With PBEsol+D3(BJ), we obtain for monoclinic Al2ScAg3O6 (space group C2/m) (remark: doubtful) a directional harmonic mean hole mass ⟨1/mh*⟩⁻¹ of 2.489 mₑ.